- fluorinated anatase TiO2(001), with 4.7 terminal F per nm², recoil ejection of TiF from the surface, kick along the outward normal to the group TiF as a whole, which has 4 Ti-O bonds to the surface and whose Ti lies 1.45 Å below the highest atom, 1.28 nm² cell at 0 K, one trajectory after a recoil of 15.42 eV, the departing fragment being the kicked atoms with any ligands that hung on them, less any that have broken away: r²SCAN molecular dynamics rise of the departing fragment (at 94.18 fs) 3.53 Å, rise of the departing fragment (at 111.55 fs) 4.02 Å, rise of the departing fragment (at 131.7 fs) 4.53 Å
- monolayer of MoS2, then modified (S replaced by Cl: 2.9 per nm²), recoil ejection of MoCl from the surface, kick along the outward normal to the group MoCl as a whole with ligands that it shared with its neighbours, which has 4 Mo-S, 1 Mo-Cl and 2 Cl-Mo bonds to the surface and whose Mo lies 1.90 Å below the highest atom, 1.40 nm² cell at 0 K, one trajectory after a recoil of 14.76 eV, the departing fragment being the kicked atoms with any ligands that hung on them, less any that have broken away: r²SCAN molecular dynamics rise of the departing fragment (at 125.67 fs) 3.56 Å, rise of the departing fragment (at 151.87 fs) 4.03 Å, rise of the departing fragment (at 183.35 fs) 4.51 Å, rise of the departing fragment (at 230.36 fs) 5.01 Å, rise of the departing fragment (at 287.92 fs) 5.50 Å, rise of the departing fragment (at 351.61 fs) 6.01 Å
- aminated monoclinic HfO2(001), with 3.8 bridging NH2 and 3.8 bridging OH per nm², then modified (added HCl: 5.7 per nm²), recoil ejection of Cl from the surface, kick along the outward normal to the Cl atom, which has no covalent bonds to the surface and lies 0.08 Å below the highest atom, 1.06 nm² cell at 0 K, one trajectory after a recoil of 1.248 eV, the departing fragment being the kicked atoms with any ligands that hung on them, less any that have broken away: r²SCAN molecular dynamics (remark: may be off, as the trajectory didn't conserve energy well) rise of the departing fragment (at 221.8 fs) 3.51 Å
- Br-modified Al(110) (1.1 Br nm⁻² added to the bare surface), recoil ejection of Br from the surface, kick along the outward normal to the Br atom, which has 1 Br-Al bond to the surface and is outermost, 0.90 nm² cell at 0 K, one trajectory after a recoil of 3.392 eV, the departing fragment being the kicked atoms with any ligands that hung on them, less any that have broken away: r²SCAN molecular dynamics rise of the departing fragment (at 21.43 fs) 0.58 Å, rise of the departing fragment (at 40.32 fs) 1.02 Å, rise of the departing fragment (at 67.59 fs) 1.51 Å, rise of the departing fragment (at 121.31 fs) 2.01 Å, rise of the departing fragment (at 156.3 fs) 2.50 Å, rise of the departing fragment (at 210.84 fs) 3.01 Å
- initially bare Si(100), with buckled dimers (p(2×2)), then modified (added Cl: 8.5 per nm²), recoil ejection of Cl from the surface, kick along the outward normal to the Cl atom, which has 1 Cl-Si bond to the surface and is outermost, 1.18 nm² cell at 0 K, one trajectory after a recoil of 4.509 eV, the departing fragment being the kicked atoms with any ligands that hung on them, less any that have broken away: r²SCAN molecular dynamics (remark: may be off, as the trajectory didn't conserve energy well) rise of the departing fragment (at 306.46 fs) 3.50 Å
- NH2- and NH-bearing amorphous Si3N4 in reconstructed form, with HCl added at 6.9 per nm², recoil ejection of SiCl2 from the surface, kick along the outward normal to the group SiCl2 as a whole, which has 2 Si-N bonds to the surface and whose Si lies 4.09 Å below the highest atom, 1.16 nm² cell at 0 K, one trajectory after a recoil of 28.07 eV, the departing fragment being the kicked atoms with any ligands that hung on them, less any that have broken away: r²SCAN molecular dynamics (remark: a learned potential made the glass) rise of the departing fragment (at 61.04 fs) 3.55 Å, rise of the departing fragment (at 71.54 fs) 4.03 Å, rise of the departing fragment (at 83.54 fs) 4.54 Å, rise of the departing fragment (at 104.54 fs) 5.05 Å, rise of the departing fragment (at 118.04 fs) 5.52 Å
- reconstructed OH-terminated amorphous SiO2 surface with 1.4 HCl/nm² added, recoil ejection of SiCl(OH) from the surface, kick along the outward normal to the group SiCl(OH) as a whole, which has 2 Si-O bonds to the surface and whose Si lies 2.65 Å below the highest atom, 1.45 nm² cell at 0 K, one trajectory after a recoil of 17.84 eV, the departing fragment being the kicked atoms with any ligands that hung on them, less any that have broken away: r²SCAN molecular dynamics (remark: may be off, as the trajectory didn't conserve energy well; a learned potential made the glass) rise of the departing fragment (at 170.2 fs) 3.51 Å